AlAuNiZr (P6̄m2) / PBEsol / elastic stiffness constant C33 301.1 GPa / elastic stiffness constant C44 66.63 GPa / Hill-averaged Poisson ratio 0.306 / polycrystalline longitudinal sound velocity 5.139 km/s / v_t (polycrystal) 2.719 km/s / θ_D from elastic constants 357.8 K